Q: What does PBEsol, Reuss's bound at 300 K give for half-Heusler NbIrSn?
A: The Reuss lower bound on the bulk modulus at T = 300 K from GGA-PBEsol is 185 GPa.